{"compound": "zincblende GaAs", "system": "O_{As}–B_{Ga} pair, charge 0, spin 1/2, about C3v symmetry, nucleus: As with 1 B at 2.06 Å and 3 Ga at 2.47 to 2.49 Å, 2.06 Å from the atom with the most spin, mean of 3 alike", "method": "PBEsol on HSE06 geometries", "remark": "this charge is never the stable one", "⁷⁵As NQCC [MHz]": 8.24, "local spin population from Voronoi analysis [electrons]": 0.009}